DFT results

Within r2SCAN on HSE06 geometries, nickel substituting for magnesium in MgO (Fm-3m) (charge +1, spin 1/2, about D4h symmetry, nucleus: Mg with 6 O at 2.08 to 2.11 Å, 4.23 Å from the atom with the most spin, mean of 2 alike) (remark: the isotropic part lacks core polarization) is found to have an isotropic HFCC of magnesium-25 of -2.26 MHz and a b(²⁵Mg) = (A∥ − a)/2 of -0.38 MHz.